Simulation summary

ThCl4 in I41/amd, compare: structure by RPBE against the same structure => energy in RPBE above the lower structure in its try's report 4 meV per atom
anti-CdI2-type Ti2O in P-3m1, compare: structure by RPBE against the same structure => energy in RPBE above the lower structure in its try's report 10 meV per atom
β-lithium alanate, compare: structure by RPBE against the same structure => energy in RPBE above the lower structure in its try's report 24 meV per atom